| Crystal | System | Theory | Remark | Result |
|---|---|---|---|---|
| the reaction Ru(Me-amd)2(CO)2* → Ru(Me-amd)(CO)2* + Me-amd* on Ru(10-15) | Me-amd: N,N'-dimethylacetamidinate | harmonic transition-state theory on r2SCAN+rVV10//rev-vdW-DF2 | the same calculation in rev-vdW-DF2 missed its lab check on barriers | log10 k_fwd (s⁻¹) at 200 °C 11.8; log10 k_fwd (s⁻¹) at 300 °C 12.0; log10 k_fwd (s⁻¹) at 400 °C 12.2; log10 of the site-normalized backward rate constant in s⁻¹ at unit coverages, 300 °C -5.5; log10 of the reactive sticking probability at 300 °C 0.0 |
| β-silicon nitride | Si-site As, charge 0, spin 1/2, about Cs symmetry, nucleus: N with 2 Si at 1.68 to 1.71 Å and 1 As at 1.93 Å, 1.93 Å from the atom with the most spin, mean of 2 alike | PBEsol on HSE06 geometries | this charge is never the stable one | a_iso(¹⁴N) 82.0 MHz; nitrogen-14 anisotropic hyperfine parameter (A∥ − a)/2 9.88 MHz; CQ(¹⁴N) -2.36 MHz; spin density integrated over the atom's Voronoi cell 0.208 electrons |
| Si(111) with a full top-site Cl termination (one Cl per top Si atom) after adsorbing 5.2 Cl per nm² | removal of one surface atom as SiCl4(g), 1.15 nm^2 surface supercell | rev-vdW-DF2//r2SCAN+rVV10 | not checked against measurements; a rebuilt layer, which a real surface needn't reach; an upper bound | E_rem, lowest value among the sites found, any ligands sourced from the surface 2.57 eV |
| Ta-O bond breaking by HF2⁻(aq) in Ta2O5 modeled as a TaO(OH)2-OTaO(OH)2 cluster | 3 added explicit waters, c(etchant) = 1 mol/L, via initial addition of the new group to the metal | ωB97M-V/SMD//B3LYP-D4 | this method missed its lab check; no saddle was found, so a constrained structure stands in for it; includes the metal's uptake of water; the metal may hold too few waters; forms with a further bridge, which can be much lower, were left out | Gibbs free energy of the fourth transition state (Ta-O bond cleavage) relative to the separated reactants at 25 °C -75.3 kJ mol⁻¹ |